{"formula": "amorphous TiSi2O6", "case": "one CO molecule", "xc": "rev-vdW-DF2 on r2SCAN+rVV10 geometries", "remark": "not checked against measurements; a learned potential made the glass; in some cells counted from a lower form of the glass", "barrier to diffusion (highest point of the easiest path through the glass, relative to the lowest site, median over 5 cells) [eV]": 1.43}